1. amorphous MoO3, OH coverage 4.1 nm⁻² (native MoOx model), reaction O-H* + HfCl4 → O-HfCl3* + HCl at a full inhibitor layer of pyridine (bound by pyridine → C5H4N* + H*; 2.0 per nm²), surface cell area 1.46 nm²: rev-vdW-DF2//r2SCAN+rVV10 (remark: not checked against measurements; from a constrained structure, not a true saddle; its electronic state is in doubt; one patch of a glass that a learned potential made) TS energy relative to separated reactants -1.06 eV, activation energy Ea referenced to the adsorbed state 0.77 eV, change in transition-state energy on inhibition, inhibited minus uninhibited, most favourable site on each surface -0.57 eV